DFT results

| Compound | Space group | System | Theory | Remark | Result |
|---|---|---|---|---|---|
| RbNiBr3 (rubidium nickel tribromide) | No. 194 | neutral v(Ni), 30-atom cell, from the pure elements | SCAN+rVV10 | not the ground state; doubtful: it includes the strain energy of another functional's geometry | formation energy E_f 3.25 eV |
| Mg4CuZn | - | (100) slab, about 13 Å thick, with Ca for the outermost Mg | optPBE-vdW | - | density of states within about 0.2 eV of the Fermi energy 0.530 states/eV per atom |
| RbKCl2 | Fm-3m | (110) surface, 8.1 Å film | DFT (r2SCAN) | - | conduction band minimum below the vacuum level 0.78 eV |
| antifluorite magnesium methanide | - | (111) slab, 9.4 Å film | DFT (r2SCAN) | - | calculated Eg (direct) 0.867 eV |
| LaOsGe3 | No. 107 | (100) slab, 13.2 Å film | r2SCAN+D3(BJ) | - | surface energy per unit area 1.47 J/m2 |
| ZrMoZn4 | F-43m | Nb substituting for Mo, 1 in 4 | TM | doubtful: it includes the strain energy of another functional's geometry | energy of substitution -0.16 eV |
| AgRh5Se8 | I-4m2 | neutral Rh vacancy (4-fold site), 28-atom cell, from the pure elements | DFT (r2SCAN) | - | formation energy E_f 0.61 eV |
| MgCu2In | No. 225 | (110) slab, 11.1 Å film | PET-OMat-S (machine-learned potential) | - | surface energy per unit area 0.86 J/m2 |
| BaSrCaRuO6 | No. 216 | - | hybrid DFT (HSE06) | not the ground state | formation energy per atom -2.12 eV per atom |
| Ba2P | Fd-3m | - | HISS | - | calculated VBM–CBM gap 0.00 eV |
| SrZn5 | P6/mmm | Zr substituting for Sr, 1 in 6 | r2SCAN+D3(BJ) | - | density of states within about 0.4 eV of the Fermi energy 0.352 states/eV per atom |
| AgIn3Sb2Te2 | No. 115 | - | DFT (PBEsol) | - | elastic modulus C33 57.02 GPa; elastic modulus C44 22.41 GPa; Poisson's ratio from the Hill-averaged bulk and shear moduli 0.328 |
| OsHCl6 | No. 12 | Tc(Os), 1 in 4 | SCAN+rVV10 | doubtful: it includes the strain energy of another functional's geometry | energy of substitution -1.57 eV |
| PbNbO3 | Pm-3m | - | TPSS | - | density of states within about 0.4 eV of the Fermi energy 0.397 states/eV per atom |
| Sr3Ag9Zn2 | No. 71 | - | DFT (r2SCAN) | - | density of states within about 0.4 eV of the Fermi energy 0.367 states/eV per atom |
| α-CTa2 | No. 164 | (11-20) slab, 4.6 Å film | DFT (PBEsol) | - | surface energy per unit area 3.71 J/m2 |
| TaNi14Ga | P4/mmm | Pd substituting for Ni (site 1 of 5), 1 in 28 | DFT (PBEsol) | - | energy of substitution 0.16 eV |
| MgPdAuZn | No. 216 | (110) slab, 13.3 Å film | HSEsol | - | calculated VBM–CBM gap 0.00 eV |
| VB3 | No. 166 | neutral B(i), 32-atom cell, V-rich | DFT (r2SCAN) | - | formation energy E_f 3.14 eV |
| MgAuIn | No. 216 | (110) slab, 9.1 Å film | hybrid DFT (HSE06) | doubtful: it includes the strain energy of another functional's geometry | surface energy per unit area 0.80 J/m2 |
| Ba2ZnIn3Ga4 | No. 115 | neutral v(Ga) (site 1 of 3), 30-atom cell, from the pure elements | hybrid DFT (HSE06) | doubtful: it includes the strain energy of another functional's geometry | formation energy E_f 0.69 eV |
| double perovskite Ca2MnWO6 | - | Nb(W), 1 in 4 | hybrid DFT (HSE06) | not the ground state; doubtful | calculated largest energy gap near the Fermi level 1.695 eV |
| CoSb2F12 (cobalt(II) hexafluoroantimonate) | No. 2 | ultrathin sheet, 1 layer | rVV10 | - | cleavage energy 0.27 J/m2 |
| AuCu5 | Cmmm | (100) surface, 5.5 Å film | DFT (PBEsol) | - | density of states within about 0.2 eV of the Fermi energy 0.400 states/eV per atom |